ScTaFe<sub>2</sub> [Fm-3m, no. 225], on the lattice of TiTaFe2 | DFT-PBEsol | total magnetic moment per atom 0.0 μB per atom
Ca<sub>3</sub>In<sub>2</sub>As<sub>4</sub> [Pnnm, no. 58], -3% biaxial strain in the (010) plane | MACE-MPA-0 (machine-learned potential) | V/N 26 Å^3/atom